optB86b-vdW on r²SCAN geometries predicts that dissolved Sc in CoSi2 [Fm-3m] (rich limits set by the pure elements or spontaneous vacancies, ignoring other compounds) (remark: the same calculation in r2SCAN missed its lab check; this route is in doubt) has an equilibrium activation energy of diffusion by Co vacancies, from its most stable site (Co-rich) of 6.12 eV and an equilibrium activation energy of diffusion by Co vacancies, from its most stable site (Si-rich) of 2.77 eV.